Compound	Space group	Method	Result
Mn$_{2}$Ni	Pnma, orthorhombic	r²SCAN	calculated band gap 0.00 eV
CsNaYCl$_{5}$	C2/c, monoclinic	HSE06	calculated least direct gap 6.28 eV; calculated band gap with spin-orbit coupling 6.22 eV
InSb$_{2}$Se$_{3}$	P-3m1, trigonal	HSE06	calculated band gap 0.00 eV
Ba$_{6}$Pt$_{2}$CuBr$_{3}$	C2/m, monoclinic	r2SCAN+rVV10	states at the Fermi level 0.70 per eV per atom